Sc3Se4 (scandium selenide) (C2/m) by DFT-r2SCAN -> magnetic moment 0.0 μB per atom
NaZn2O(BO3) (P2_1/c) by DFT-r2SCAN -> bulk modulus 82 GPa